Simulation summary

Within HISS, the (001) surface plane of orthorhombic CsHg<sub>2</sub>GaSe<sub>4</sub> [#23] (13.7 Å thick film) is found to have a computed min. direct gap of 2.939 eV.

The (110) surface plane of cubic RaF<sub>2</sub> [#225] (11.2 Å thick film) was studied in DFT (PBEsol), where its computed min. direct gap equals 5.330 eV.

rhombohedral InGa<sub>3</sub>BP<sub>5</sub> [#160] was studied in DFT (PBEsol) (remark: doubtful: the gap is so narrow that the bands may be crossed or inverted), where its computed min. direct gap equals 0.141 eV.

A two-dimensional (2D) nanosheet of orthorhombic ZrSnS<sub>3</sub>Se [#31] (1 monolayer) was studied in HSE06+D3, where its computed min. direct gap equals 1.713 eV.